Calculations on the band of the skeletal bend at C bonded to three C, Pt and Ru (mixed with the skeletal bend at CH bonded to two C and Pt; Ru-C stretch of CH2 bonded to C and Ru; the 3rd highest in wavenumber of 4 such; one mode per cell) at the reacting site after the step Pt(MeCp)Me3 → C9H15Pt* + H* (Pt(MeCp)Me3 dissociates at a C-H bond of the ring's methyl) on Ru(0001) covered by a quarter monolayer of hcp-hollow O in a (2×2) structure (cell area 1.0 nm²) with r²SCAN+rVV10 (remark: such values missed their lab check in r2SCAN+rVV10; the product may have lower forms) yield a harmonic wavenumber of 443 cm-1 and a harmonic wavenumber with D in place of H of 409 cm-1.
Calculations on the band of the Si-O stretch of OH bonded to Hf and Si (one mode per cell) at the reacting site after the step O-HfCl3* + MeOH → O-HfCl2(OMe)* + HCl (earlier: HfCl4 binds at O-H and loses Cl as HCl) on alpha-cristobalite SiO2 (101) surface carrying 4.9 × 10¹⁴ single silanols/cm² (cell area 1.6 nm²) with r²SCAN+rVV10 (remark: such values missed their lab check in r2SCAN+rVV10; the product may have lower forms) yield a harmonic wavenumber of 839 cm-1 and a harmonic wavenumber with D in place of H of 851 cm-1.
With RPBE at r²SCAN's lattice, we obtain for the complex formed by a W-for-Hf substitution and H in an interstitial position in HfZrO4 (hafnium zirconium oxide) [Pc, No. 7] (polar orthorhombic phase, Hf and Zr in alternate (001) planes, charge -1, C1 symmetry, local vibrational mode: the 2nd highest of 3) a harmonic wavenumber of 1447 cm-1.
With rev-vdW-DF2, we obtain for the band of the symmetric Sn-C stretch of CH3 bonded to Sn (one mode per cell) at the reacting site before the step O-SnMe3* + H2O → O-SnMe2(OH)* + CH4 (earlier: SnMe4 binds at O-H and loses Me as CH4) on a-InGaZnO4 surface at a coverage of 6.9 OH/nm² (cell area 1.2 nm²) (remark: such values missed their lab check in r2SCAN+rVV10; one small patch, and a learned potential made the glass) a harmonic wavenumber of 477 cm-1.
Calculations on the complex formed by a N-for-P substitution and the Ga vacancy in zinc-blende GaP [F-43m, No. 216] (charge -1, C3v symmetry, local vibrational mode: the highest of 2, 2-fold degenerate) with r2SCAN meta-GGA (remark: the cell may be too small) yield a harmonic wavenumber of 630 cm-1, a harmonic wavenumber (64-site cell, one k-point) of 652 cm-1 and a harmonic wavenumber (¹⁵N in place of ¹⁴N at the defect's N) of 610 cm-1.
Calculations on the band of the C-H stretch of CH2 bonded to two Mo and O (the higher in wavenumber of 2 such; one mode per cell) at the reacting site after the step OMe* → H2C=O* + H* (earlier: OMe is adsorbed alone) on bare molybdenum (110) substrate (cell area 1.1 nm²) with rev-vdW-DF2 (remark: such values missed their lab check in r2SCAN+rVV10; the product may have lower forms) yield a harmonic wavenumber of 2938 cm-1.
Calculations on the complex formed by a Si-for-La substitution and H in an interstitial position in hexagonal La2O3 (charge -2, C1 symmetry, local vibrational mode: the highest of 5) with r2SCAN meta-GGA (remark: the structure may be metastable in r2SCAN) yield a harmonic wavenumber of 1096 cm-1 and a harmonic wavenumber (D in place of the defect's H) of 788 cm-1.
With r2SCAN meta-GGA, we obtain for the complex formed by a P-for-Ge substitution and an Y-for-Ge substitution in hexagonal GeO2 (charge 0, C1 symmetry, local vibrational mode: the 9th highest of 9, in a phonon gap) (remark: its lab check passed, but had no case like this) a harmonic wavenumber of 369 cm-1.